Calculations on C32H34 [P-1] with r2SCAN+rVV10 shifted to the HSE06 gap yield a static refractive index n(0) of 1.76, a high-frequency dielectric constant ε∞ of 3.09, a real refractive index (589 nm) of 1.80, a long-wavelength birefringence of 0.133, a birefringence Δn at 589 nm of 0.146 and an Abbe value of 28.
Calculations on NaFeTiS3 [P2_1/m] with r²SCAN yield a ΔEf of -1.24 eV atom⁻¹.